Computed values

KCl₇ in P2₁/m was studied in r²SCAN, where its formation energy from the elements equals -0.63 eV/atom.
Al₃Mn₂Th in P6/mmm was studied in r²SCAN, where its V/N equals 18.1 Å³/atom.
AgRb₂F₄ in Cmce was studied in HSE06, where its calculated minimum direct energy gap equals 2.62 eV.
Pt₃Th₃Sb₄ in I4̄3d was studied in r²SCAN, where its V/N equals 24.5 Å³/atom.
Zn2Sn2AsP3 in P3m1 was studied in r²SCAN, where its magnetization M equals 0.00 μ_B/atom.
Within r²SCAN, AgLi₂F₆ in P4₂/mnm is found to have a D_calc of 3.89 g cm⁻³, a decomposition energy (negative if stable) of -3 meV/atom and a crystal binding energy relative to isolated atoms of 3.23 eV/atom.
Sn₂Ni₃Gd in P6/mmm was studied in PBE, where its largest local moment equals 6.99 μB, its magnetic polarization J equals 0.79 T, its absolute value of the spin polarization at E_F equals 4 % and its energy of the lowest non-ferromagnetic order relative to the ferromagnetic state equals 1 meV per magnetic atom.
Within G0W0 with the Bethe-Salpeter equation (from r²SCAN), Ca2PCl in R-3m is found to have a calculated optical band gap (G0W0-BSE) of 2.55 eV, a lowest direct exciton energy (G0W0+BSE) of 2.60 eV and a calculated exciton binding energy E_b accounted for in the optical band gap of 0.41 eV.